First-principles data

r2SCAN+rVV10 run on RbPH in P1 finished: convex hull distance ΔE_hull = 23 meV per atom, energy of cohesion = 2.64 eV/atom, ρ = 2.34 g/cm3
HSE06 run on Ti2O in Cmcm finished: calculated bandgap energy = 0.0 eV
HSE06 run on MgMn3Cl8 in R-3m finished: maximum absolute local magnetic moment on Mn (atomic-sphere integration) = 4.50 μB
r2SCAN+rVV10 run on Nb2Se9 in P-1, No. 2 finished: elastic modulus c24 = 7.9 GPa, elastic modulus c25 = 5.2 GPa, elastic modulus c26 = 6.8 GPa, elastic modulus c34 = 10.4 GPa, elastic modulus c35 = 9.7 GPa, elastic modulus c36 = 6.0 GPa
HSE06 run on TlAc(PO4)2 in R-3, No. 148 finished: calculated bandgap energy = 4.5 eV
r2SCAN run on Sc8PSe4S3 in R-3m finished: unscreened Drude plasma frequency ħω_p = 3.59 eV, lowest of the three principal unscreened plasma energies = 2.77 eV, lowest plasmon frequency = 18.85 eV, localised surface plasmon Q factor (−ε1/ε2) for 633 nm light = 0.69, absorptance averaged over the solar spectrum in the opaque limit = 47 %, visible light transmittance of a 10 nm film = 67 %
r2SCAN run on Zr2AgZn in P4mm, No. 99 finished: Zr-4d N(EF) per eV per Zr atom = 0.62, Ag-4d N(EF) per eV per Ag atom = 0.036, Zn-3d N(EF) per eV per Zn atom = 0.008
r2SCAN run on Hf2V3Mo in R-3m, No. 166 finished: Bader volume averaged over Hf sites = 16.0 Å^3, Bader volume averaged over V sites = 15.0 Å^3, Bader volume averaged over Mo sites = 22.4 Å^3
r2SCAN+U run on ZnSc2VO6 in P1, No. 1 finished: 3d orbital population per Zn atom (occupied states) = 9.9, occupied Zn 3d band center relative to the valence band maximum = -5.68 eV, 3d orbital population per Sc atom (occupied states) = 1.2, occupied Sc 3d band center relative to the valence band maximum = -4.08 eV, 3d orbital population per V atom (occupied states) = 2.9, occupied V 3d band center relative to the valence band maximum = -3.52 eV
r2SCAN run on HfZrPdCu in Amm2 finished: net magnetization = 0.0 μB per atom
r2SCAN run on AgBS2 in I-42d finished: hole effective mass in the ab plane = 0.87 m_0, c-axis hole mass mh,c = 1.8 m_0
r2SCAN run on Ti5Cu in P-62m, No. 189 finished: g(EF) = 1.12 per eV per atom
r2SCAN run on AcCuPuO6 in C2, No. 5 finished: effective mass of electrons = 17.00 m_0
r2SCAN run on Ba5PdAg in P21/m, No. 11 finished: Bader volume averaged over Ba sites = 48.0 Å^3, Bader volume averaged over Pd sites = 45.7 Å^3, Bader volume averaged over Ag sites = 53.5 Å^3
r2SCAN + spin-orbit coupling run on CeBr3Cl in Imma finished: valence-band spin splitting Δv = 0.00 meV, linear-in-k valence-band spin-splitting parameter = 0.00 eV Å, CB spin splitting = 0.00 meV, spin-splitting coefficient α for conduction electrons = 0.00 eV Å
r2SCAN + spin-orbit coupling run on Pd2ZrO6 in P-31m, No. 162 finished: valence-band spin splitting Δv = 0.00 meV, linear-in-k valence-band spin-splitting parameter = 0.00 eV Å, CB spin splitting = 0.00 meV, spin-splitting coefficient α for conduction electrons = 0.00 eV Å
r2SCAN run on lanthanum silver oxysulfide (LaAgOS) in P4bm, No. 100 finished: main component Vzz of the EFG tensor at Ag = 9.59 ×10²¹ V/m², asymmetry parameter η of the Ag EFG tensor = 0.68, main component Vzz of the EFG tensor at O = 0.59 ×10²¹ V/m², asymmetry parameter η of the O EFG tensor = 0.17, size of the O NMR quadrupolar coupling CQ = 0.368 MHz, highest O NQR frequency = 0.110 MHz
r2SCAN run on V2CuAu in P4mm finished: elastic modulus c11 = 198 GPa, elastic modulus c12 = 125 GPa, elastic modulus c13 = 106 GPa, elastic modulus c33 = 227 GPa, elastic modulus c44 = 67.0 GPa, elastic modulus c66 = 120 GPa
r2SCAN+rVV10 run on Sm2Te2S in Cmcm, No. 63 finished: NN Sm–S separation = 2.80 angstrom, NN Sm–Te separation = 3.08 angstrom
r2SCAN run on cubic Laves phase PuRu2 finished: unscreened Drude plasma frequency ħω_p = 3.83 eV, lowest plasmon frequency = 10.54 eV, localised surface plasmon Q factor (−ε1/ε2) for 633 nm light = 0.20, absorptance averaged over the solar spectrum in the opaque limit = 33 %, visible light transmittance of a 10 nm film = 13 %, ⟨ε2^inter⟩ (800–2500 nm) = 65
r2SCAN run on Co2PtSn4 in R-3m, No. 166 finished: B = 103 GPa
r2SCAN run on ZnSO4 in Pmn21 finished: effective mass of electrons = 0.46 m_0
r2SCAN run on K4NpO2(SO4)2Cl in P2/c, No. 13 finished: volume = 18 Å³ per atom
r2SCAN run on Ti4Fe3Cu in P4/mmm, No. 123 finished: average net Bader charge per Ti atom = 1.24 e, average net Bader charge per Fe atom = -1.28 e, average net Bader charge per Cu atom = -1.12 e